DFT results

cubic TiPdPb (F-43m, No. 216), temperature: 600, bands: hse06, carriers: electrons, doping: 19 by strained cells' levels (r2SCAN, without spin-orbit coupling) => deformation potential Ξ of the conduction band 1.0 eV
PdS2 (P21/c), temperature: 600, bands: hse06, carriers: electrons, doping: 19 by strained cells' levels (r2SCAN, without spin-orbit coupling) => deformation potential Ξ of the conduction band 3.6 eV
tetragonal Ag2InGaTe4 (I-4, No. 82), temperature: 900, bands: hse06, carriers: electrons, doping: 19 by strained cells' levels (r2SCAN, without spin-orbit coupling) => deformation potential Ξ of the conduction band 5.9 eV
NbSe2I2 (C2/m), temperature: 600, bands: hse06, carriers: electrons, doping: 19 by strained cells' levels (r2SCAN, without spin-orbit coupling) => deformation potential Ξ of the conduction band 0.6 eV
rhombohedral PbPtSe3 (R-3, No. 148) by strained cells' levels (r2SCAN, without spin-orbit coupling) => deformation potential Ξ of the conduction band 0.9 eV
orthorhombic CsInSb4 (Pnma, No. 62), temperature: 600, bands: hse06, carriers: electrons, doping: 19 by strained cells' levels (r2SCAN, without spin-orbit coupling) => deformation potential Ξ of the conduction band 3.6 eV
rhombohedral CsScSe2 (R-3m, No. 166), temperature: 300, bands: hse06, carriers: electrons, doping: 19 by strained cells' levels (r2SCAN, without spin-orbit coupling) => deformation potential Ξ of the conduction band 2.3 eV
trigonal In2S3 (P3112, No. 151), temperature: 300, bands: hse06, carriers: electrons, doping: 19 by strained cells' levels (r2SCAN, without spin-orbit coupling) => deformation potential Ξ of the conduction band 0.5 eV
ZnSb2 (Pna21), temperature: 900, bands: hse06, carriers: electrons, doping: 19 by strained cells' levels (r2SCAN, without spin-orbit coupling) => deformation potential Ξ of the conduction band 1.5 eV
monoclinic Te8S (C2, No. 5), temperature: 900, bands: hse06, carriers: electrons, doping: 19 by strained cells' levels (r2SCAN, without spin-orbit coupling) => deformation potential Ξ of the conduction band 1.5 eV
tetragonal BaSnP2 (I-42d, No. 122), temperature: 600, bands: hse06, carriers: electrons, doping: 19 by strained cells' levels (r2SCAN, without spin-orbit coupling) => deformation potential Ξ of the conduction band 1.1 eV
tetragonal Cu2AuTaTe4 (P-42m, No. 111), temperature: 600, bands: hse06, carriers: electrons, doping: 19 by strained cells' levels (r2SCAN, without spin-orbit coupling) => deformation potential Ξ of the conduction band 1.9 eV
monoclinic AgHg2AlTe4 (Pc, No. 7), temperature: 300, bands: hse06, carriers: electrons, doping: 19 by strained cells' levels (r2SCAN, without spin-orbit coupling) => deformation potential Ξ of the conduction band 5.9 eV
monoclinic Pd3SnO8 (P21/c, No. 14), temperature: 900, bands: hse06, carriers: electrons, doping: 19 by strained cells' levels (r2SCAN, without spin-orbit coupling) => deformation potential Ξ of the conduction band 5.2 eV
CsNa3Ga4Sb16 (Pm), temperature: 600, bands: hse06, carriers: electrons, doping: 19 by strained cells' levels (r2SCAN, without spin-orbit coupling) => deformation potential Ξ of the conduction band 3.1 eV
monoclinic HgS (C2/c, No. 15), temperature: 900, bands: hse06, carriers: electrons, doping: 19 by strained cells' levels (r2SCAN, without spin-orbit coupling) => deformation potential Ξ of the conduction band 2.9 eV
monoclinic Sb2OSe2 (C2/m, No. 12) by strained cells' levels (r2SCAN, without spin-orbit coupling) => deformation potential Ξ of the conduction band 3.1 eV
orthorhombic CuAs2 (Pca21, No. 29), temperature: 600, bands: hse06, carriers: electrons, doping: 19 by strained cells' levels (r2SCAN, without spin-orbit coupling) => deformation potential Ξ of the conduction band 2.0 eV
orthorhombic Tl2SiTe3 (Pnma, No. 62), temperature: 600, bands: hse06, carriers: electrons, doping: 19 by strained cells' levels (r2SCAN, without spin-orbit coupling) => deformation potential Ξ of the conduction band 3.2 eV
monoclinic Au3InO6 (C2/m, No. 12), temperature: 900, bands: hse06, carriers: electrons, doping: 19 by strained cells' levels (r2SCAN, without spin-orbit coupling) => deformation potential Ξ of the conduction band 5.2 eV
β-BiAsO4, temperature: 900, bands: hse06, carriers: electrons, doping: 19 by strained cells' levels (r2SCAN, without spin-orbit coupling) => deformation potential Ξ of the conduction band 6.6 eV
monoclinic CsKIn2Sb8 (P2, No. 3), temperature: 600, bands: hse06, carriers: electrons, doping: 19 by strained cells' levels (r2SCAN, without spin-orbit coupling) => deformation potential Ξ of the conduction band 1.7 eV
tetragonal Zn2GeAs2I2 (P-4m2, No. 115), temperature: 600, bands: hse06, carriers: electrons, doping: 19 by strained cells' levels (r2SCAN, without spin-orbit coupling) => deformation potential Ξ of the conduction band 3.4 eV
tetragonal CuAuAl2Te4 (I-4, No. 82), temperature: 300, bands: hse06, carriers: electrons, doping: 19 by strained cells' levels (r2SCAN, without spin-orbit coupling) => deformation potential Ξ of the conduction band 7.1 eV